A Si atom (in a molecule with no bond to the surface; bonded to N and 3 C) of intact adsorbed SiMe3(NMe2) on Si(100)-(2×1), with one OH and one H on each dimer, and every OH on the same side of the row (coverage 0.85 per nm²) was studied in PBEsol ΔSCF on r2SCAN+rVV10 geometries (remark: its lab check passed, but had no case like this), where its EB(Si 2p3/2) (adsorbate-free surface E_vac = 0, calibrated to one experimental line) equals 105.41 eV and its ΔEB(Si 2p3/2) relative to the substrate line equals 1.70 eV.

Within HSE06 ΔSCF on r2SCAN+rVV10 geometries, the (101) face of alpha-cristobalite (SiO₂) bearing 4.9 fluorine atoms per square nanometer (remark: its lab check passed, but had no case like this) is found to have a silicon 2p3/2 ionisation energy (interior line, approx. 4 Å below the surface, relative to vacuum, calibrated against a single measured line) of 109.84 eV and an oxygen 1s ionisation energy (interior line, approx. 4 Å below the surface, relative to vacuum, calibrated against a single measured line) of 538.97 eV.

Within r2SCAN ΔSCF on r2SCAN+rVV10 geometries, a Si atom (bonded to 2 H and 2 Si) of gaseous trisilane (Si3H8) (isolated gas-phase molecule) is found to have a Si 2p3/2 binding energy (referenced to the vacuum level, calibrated to one measured line) of 106.17 eV, a Si 2p3/2 core-level shift with respect to Si bound to 4 H atoms in gaseous SiH₄ of -0.93 eV, an initial-state contribution to the Si 2p3/2 core-level shift relative to Si bonded to 4 H in gas-phase SiH₄ of 0.04 eV and a core-hole screening part of the Si 2p3/2 CLS relative to Si coordinated to 4 H in an isolated SiH₄ molecule of -0.97 eV.

A surface Si atom (bonded to 3 N, and to C of the adsorbate; 0.2 Å below the adsorbate-free surface's top heavy atom; one of 3 alike) beside reacted AlMe3 (split into Al (on N) and 3 × CH3 (on Si)) on bare β-Si₃N₄ (0001) surface (surface coverage 0.67 nm⁻²) was studied in HSE06 ΔSCF on r2SCAN+rVV10 geometries (remark: its lab check passed, but had no case like this; the surface is metastable, as it has a lower form; other products may be lower), where its EB(Si 2p3/2) (adsorbate-free surface E_vac = 0, calibrated to one experimental line) equals 107.03 eV and its ΔEB(Si 2p3/2) relative to the substrate line equals 0.22 eV.

A surface Si atom (bonded to 3 Co and 3 Si, and to F of the adsorbate; 0.1 Å below the adsorbate-free surface's top heavy atom; one of 2 alike) beside reacted SF4 (split into FS (on Co and Si) and 3 × F (on Si)) on bare CoSi2(111), ending in a Si-Co-Si trilayer (coverage 0.91 per nm²) was studied in r2SCAN ΔSCF on r2SCAN+rVV10 geometries (remark: its lab check passed, but had no case like this; other products may be lower), where its Si 2p3/2 core-electron binding energy (CEBE) from EF on a scale anchored to one measured line equals 99.94 eV, its ΔEB(Si 2p3/2) relative to the substrate line equals 0.55 eV, its Si 2p3/2 initial-state shift vs. the substrate line equals 0.38 eV and its final-state component of the Si 2p3/2 CLS (referenced to the substrate line) equals 0.17 eV.

Within r2SCAN ΔSCF on r2SCAN+rVV10 geometries, a surface Si atom (bonded to 4 Ti and 3 Si, and to Ga of the adsorbate; level with the adsorbate-free surface's top heavy atom) beside reacted GaMe3 (split into C2H6Ga (on Si and Ti) and CH3 (on Si and Ti)) on clean (001) face of TiSi₂ in the C54 structure (surface coverage 0.64 nm⁻²) (remark: its lab check passed, but had no case like this; the thin slab distorts; the surface is metastable, as it has a lower form; other products may be lower) is found to have a Si 2p3/2 core-electron binding energy (CEBE) from EF on a scale anchored to one measured line of 98.99 eV, a ΔEB(Si 2p3/2) relative to the substrate line of 0.01 eV, a Si 2p3/2 initial-state shift vs. the substrate line of 0.09 eV and a final-state component of the Si 2p3/2 CLS (referenced to the substrate line) of -0.08 eV.

Within r2SCAN ΔSCF on r2SCAN+rVV10 geometries, a Si atom (bonded to 3 Cl and Si) of intact adsorbed Si2Cl6 on monoclinic HfO₂(1̄11) hydroxylated to 2.3 bridged and 2.3 terminal OH groups/nm² (surface coverage 0.76 nm⁻²) (remark: its lab check passed, but had no case like this; partly dissociated, with a bond stretched by over 18%; at best metastable, as a reacted form is lower) is found to have an EB(Si 2p3/2) (adsorbate-free surface E_vac = 0, calibrated to one experimental line) of 107.11 eV.

A Si atom (bonded to C and 3 Cl) of intact adsorbed Si(nPr)Cl3 on bare Mo(110) (coverage 0.89 per nm²) was studied in RPBE ΔSCF on r2SCAN+rVV10 geometries (remark: its lab check passed, but had no case like this; at best metastable, as a reacted form is lower), where its Si 2p3/2 core-electron binding energy (CEBE) from EF on a scale anchored to one measured line equals 102.68 eV.

Within r2SCAN ΔSCF on r2SCAN+rVV10 geometries, a Si atom (in Cl3Si; bonded to 3 Cl, and to O of the surface) of reacted SiCl4 (split into Cl3Si (on Ir and O) and Cl (on Ir)) on Ir(111), with a quarter layer of O in fcc hollows (2×2) (coverage 0.98 per nm²) (remark: its lab check passed, but had no case like this; other products may be lower) is found to have a Si 2p3/2 core-electron binding energy (CEBE) from EF on a scale anchored to one measured line of 102.15 eV.

Within r2SCAN ΔSCF on r2SCAN+rVV10 geometries, a surface Si atom (bonded to 2 Si and Ge, and to O of the adsorbate; 2.8 Å below the adsorbate-free surface's top heavy atom) beside reacted O2 (inserted into a surface Si-Si bond) on Si₀.₅Ge₀.₅(100) surface with OH bound to the Si atom and H to the Ge atom of each dimer, on alternating sides of the row (surface coverage 0.82 nm⁻²) (remark: one random arrangement of the alloy; other products may be lower) is found to have an EB(Si 2p3/2) (adsorbate-free surface E_vac = 0, calibrated to one experimental line) of 104.42 eV, a ΔEB(Si 2p3/2) relative to the substrate line of 0.78 eV, a Si 2p3/2 initial-state shift vs. the substrate line of 0.46 eV and a final-state component of the Si 2p3/2 CLS (referenced to the substrate line) of 0.32 eV.

Within r2SCAN ΔSCF on r2SCAN+rVV10 geometries, a Si atom (bonded to 3 Cl and Si) of intact adsorbed Si2Cl6 on bare MgO(100) surface (surface coverage 0.71 nm⁻²) (remark: its lab check passed, but had no case like this; a bond of the surface opens) is found to have an EB(Si 2p3/2) (adsorbate-free surface E_vac = 0, calibrated to one experimental line) of 107.15 eV.

A surface Si atom (bonded to 4 Ni and Si, and to Pt of the adsorbate; 0.3 Å above the adsorbate-free surface's top heavy atom) beside reacted Pt(MeCp)Me3 (split into C8H13Pt (on Si) and CH3 (on Si)) on bare Pnma-NiSi(010) (shortest cell edge along b) (surface coverage 0.89 nm⁻²) was studied in RPBE ΔSCF on r2SCAN+rVV10 geometries (remark: its lab check passed, but had no case like this; the thin slab distorts; the surface is metastable, as it has a lower form; other products may be lower), where its Si 2p3/2 core-electron binding energy (CEBE) from EF on a scale anchored to one measured line equals 99.49 eV and its ΔEB(Si 2p3/2) relative to the substrate line equals -0.19 eV.

Within r2SCAN ΔSCF on r2SCAN+rVV10 geometries, a Si atom (bonded to 3 H and Cl) of intact adsorbed SiH3Cl on bare RuAl(110) surface (surface coverage 1.00 nm⁻²) (remark: its lab check passed, but had no case like this; at best metastable, as a reacted form is lower) is found to have a Si 2p3/2 core-electron binding energy (CEBE) from EF on a scale anchored to one measured line of 101.64 eV.

Within r2SCAN ΔSCF on r2SCAN+rVV10 geometries, a Si atom (in H3NSi3; bonded to H and N, and to 3 Ru of the surface) of reacted trisilylamine (split into H6NSi3 (on Ru) and 3 × H (on Ru)) on clean (0001) surface of ruthenium (surface coverage 0.99 nm⁻²) (remark: its lab check passed, but had no case like this; other products may be lower) is found to have a Si 2p3/2 core-electron binding energy (CEBE) from EF on a scale anchored to one measured line of 99.99 eV.

A Si atom (in Cl3Si; bonded to 3 Cl, and to N of the surface) of reacted SiCl4 (split into Cl3Si (on Al and N) and Cl (on Al)) on bare AlN(101̄0) surface (surface coverage 1.08 nm⁻²) was studied in HSE06 ΔSCF on r2SCAN+rVV10 geometries (remark: its lab check passed, but had no case like this; other products may be lower), where its EB(Si 2p3/2) (adsorbate-free surface E_vac = 0, calibrated to one experimental line) equals 108.37 eV.